DFT (r2SCAN) predicts that TaB in Fm-3m, #225 (spin polarisation off) has a density of 13.23 g/cm³, an atomization energy per atom of 7.80 eV atom⁻¹ and a density of states at the Fermi level of 0.156 per eV per atom. Experimentally, TaB (CrB type, Cmcm) has a density of 14 g/cm³ (pycnometer).
r2SCAN+U predicts that SrTh4V6O24 in C2, #5 has a density of 6.02 g/cm³ and an energy relative to the most stable decomposition products of 5 meV per atom.